First-principles data

r²SCAN gives ZrIrIn5 (P4/mmm) a principal EFG component Vzz at the Zr site of -2.09 ×10²¹ V/m², a Zr quadrupolar asymmetry parameter ηQ of 0.00, an absolute value of eQV_zz/h at the zirconium nucleus of 8.88 MHz and a highest Zr NQR frequency of 2.66 MHz.
r²SCAN gives Sr2MnCrN4 (Pmmn) an absolute value of eQV_zz/h at the manganese nucleus of 25.8 MHz, a highest Mn NQR frequency of 7.73 MHz, a principal EFG component Vzz at the Cr site of -3.72 ×10²¹ V/m², a Cr quadrupolar asymmetry parameter ηQ of 0.13, an absolute value of eQV_zz/h at the chromium nucleus of 13.5 MHz and a highest Cr NQR frequency of 6.77 MHz.